DFT results

diamond cubic silicon, F interstitial defect complexed with an O interstitial defect, charge 0, spin 1/2, about Cs symmetry, nucleus: Si with 4 Si at 2.34 to 2.36 Å, 5.39 Å from the atom with the most spin, mean of 2 alike by HSE06 hybrid DFT (remark: this charge is never the stable one) → net unpaired spin inside the atomic Voronoi polyhedron 0.030 electrons, spin-up minus spin-down s occupation in the atom's PAW sphere 0.006 electrons, spin-up minus spin-down p occupation in the atom's PAW sphere 0.010 electrons
orthorhombic disilicon dinitride oxide (Cmc2<sub>1</sub>), Cu substituting for Si, charge +1, spin 2, about C1 symmetry, nucleus: Si with 1 O at 1.61 Å and 3 N at 1.71 to 1.74 Å, 3.15 Å from the atom with the most spin, mean of 2 alike by PBEsol on HSE06 geometries → net unpaired spin inside the atomic Voronoi polyhedron 0.008 electrons
beta-silicon nitride (P6<sub>3</sub>/m), C substituting for N complexed with Ge substituting for Si, charge 0, spin 1/2, on the N site with 3 Si at a mean 1.73 Å, about Cs symmetry, nucleus: Si with 4 N at 1.72 to 1.75 Å, 3.45 Å from the atom with the most spin, mean of 2 alike by DD-PBE0 on HSE06 geometries → net unpaired spin inside the atomic Voronoi polyhedron 0.000 electrons
monoclinic hafnia, Ni substituting for Hf, charge +2, spin 1, about C1 symmetry, nucleus: Ni with 6 O at 1.84 to 2.01 Å, part of the defect, 1.94 Å from the atom with the most spin by HSE06 hybrid DFT (remark: a lower, rearranged state exists) → net unpaired spin inside the atomic Voronoi polyhedron -0.047 electrons, spin-up minus spin-down s occupation in the atom's PAW sphere -0.003 electrons, spin-up minus spin-down p occupation in the atom's PAW sphere -0.005 electrons, integrated d spin density inside the atomic PAW sphere -0.038 electrons
hafnon (hafnium orthosilicate), Si-on-Hf antisite, charge +2, spin 1, about C1 symmetry, nucleus: Si with 5 O at 1.70 to 1.91 Å and 1 Si at 2.52 Å, part of the defect, 2.68 Å from the atom with the most spin by DD-PBE0 on HSE06 geometries (remark: a lower, rearranged state exists) → net unpaired spin inside the atomic Voronoi polyhedron -0.004 electrons
4H-silicon carbide (P6<sub>3</sub>mc), B substituting for C complexed with an O interstitial defect, 4H polytype, charge 0, spin 1/2, on the hexagonal site of C, about Cs symmetry, nucleus: Si with 1 O at 1.63 Å and 3 C at 1.85 Å, 2.68 Å from the atom with the most spin by PBEsol on HSE06 geometries (remark: this charge is never the stable one) → net unpaired spin inside the atomic Voronoi polyhedron 0.018 electrons
monoclinic IGZO (P2/m), Tc substituting for Ga, Ga and Zn ordered in rows, charge +2, spin 1, about Cs symmetry, nucleus: In with 6 O at 2.13 to 2.26 Å, 3.67 Å from the atom with the most spin, mean of 2 alike by HSE06 hybrid DFT → net unpaired spin inside the atomic Voronoi polyhedron 0.004 electrons, spin-up minus spin-down s occupation in the atom's PAW sphere 0.001 electrons, spin-up minus spin-down p occupation in the atom's PAW sphere 0.002 electrons, integrated d spin density inside the atomic PAW sphere 0.001 electrons
alpha-germanium, Ge self-interstitial, at the measured lattice, charge +1, spin 1/2, about Cs symmetry, nucleus: Ge with 4 Ge at 2.41 to 2.44 Å, 7.33 Å from the atom with the most spin by HSE06 hybrid DFT (remark: this charge is never the stable one) → net unpaired spin inside the atomic Voronoi polyhedron 0.028 electrons, spin-up minus spin-down s occupation in the atom's PAW sphere 0.003 electrons, spin-up minus spin-down p occupation in the atom's PAW sphere 0.014 electrons, integrated d spin density inside the atomic PAW sphere 0.001 electrons
α-quartz SiO2 (P3221), Sn on Si's site, charge -1, spin 1/2, about C1 symmetry, nucleus: Sn with 4 O at 1.98 to 2.07 Å, part of the defect and with the most spin by HSE06 hybrid DFT (remark: a lower, rearranged state exists) → net unpaired spin inside the atomic Voronoi polyhedron 0.444 electrons, spin-up minus spin-down s occupation in the atom's PAW sphere 0.301 electrons, spin-up minus spin-down p occupation in the atom's PAW sphere 0.078 electrons, integrated d spin density inside the atomic PAW sphere 0.021 electrons, f-orbital spin population in the atom's PAW sphere 0.012 electrons
monoclinic zirconium dioxide (P2<sub>1</sub>/c), Cu substituting for Zr, charge -2, spin 1/2, about C1 symmetry, nucleus: Cu with 4 O at 1.91 to 2.10 Å, part of the defect and with the most spin by r2SCAN on HSE06 geometries → net unpaired spin inside the atomic Voronoi polyhedron 0.665 electrons
zinc-blende Si<sub>0.5</sub>Ge<sub>0.5</sub>, B substituting for Ge complexed with a H interstitial defect, an ordered alloy, charge -1, spin 1/2, about C3v symmetry, nucleus: Si with 1 B at 2.05 Å and 3 Ge at 2.40 to 2.44 Å, 4.05 Å from the atom with the most spin, mean of 3 alike by DD-PBE0 on HSE06 geometries (remark: this charge is never the stable one; probably depends on the cell's size) → net unpaired spin inside the atomic Voronoi polyhedron 0.010 electrons